First-principles data

C$_9$H$_6$O$_3$W (space group #11) / r2SCAN+rVV10 / electrons per atom (filled shells, W 5d): 5.0 / band centre from the valence band top (filled shells, W 5d): -1.86 eV / electrons per atom (filled shells, H 1s): 0.7 / band centre from the valence band top (filled shells, H 1s): -6.72 eV / electrons per atom (filled shells, C 2p): 2.7 / band centre from the valence band top (filled shells, C 2p): -5.55 eV
CsLiHfF$_6$ (space group #163) / DFT (r2SCAN) / energy above hull: 33 meV/atom / cohesive energy: 5.23 eV/atom / density: 4.31 g/cm³ / formation energy with spin-orbit coupling: -3.681 eV/atom
Ti2MnRh2CuAl2 (space group P-4m2) / DFT (r2SCAN) / nearest neighbours (Ti–Mn): 2.56 Å / nearest neighbours (Ti–Rh): 2.56 Å / nearest neighbours (Mn–Al): 2.59 Å / nearest neighbours (Rh–Al): 2.59 Å / nearest neighbours (Cu–Al): 2.61 Å
CsRb2Ge2Cl7 (space group C2/m) / hybrid DFT (HSE06) / calculated band gap: 2.4 eV
Zr$_5$P$_2$S$_4$ (space group #166) / r2SCAN+rVV10 / interband ε2 (3 eV): 6.9 / interband ε2 (5 eV): 7.2
Ca$_2$Rh$_3$IrSb$_4$ (space group #115) / DFT (r2SCAN) / site moments (Ir): 0.08 μB
Mg$_6$ZnFeO$_8$ (space group #65) / r2SCAN+U shifted to the HSE06 gap / refractive index at 589 nm (along a): 1.86 / refractive index at 589 nm (along b): 1.85 / refractive index at 589 nm (along c): 1.85
BaBe$_2$Cl$_6$ (space group #15) / r2SCAN + SOC / valence spin splitting: 0.00 meV / valence spin splitting coefficient α: 0.00 eV Å / conduction spin splitting: 0.00 meV / conduction spin splitting coefficient α: 0.00 eV Å